First-principles data

When LiC (Immm) ((010) plane strained biaxially by +1%) is calculated with PBEsol+D3(BJ), the directionally averaged hole effective mass (harmonic mean) is 1.596 m_e, the E_strained − E_unstrained is 0.740 meV/atom and the half-trace of the in-plane stress tensor (compression negative) is 1.054 GPa.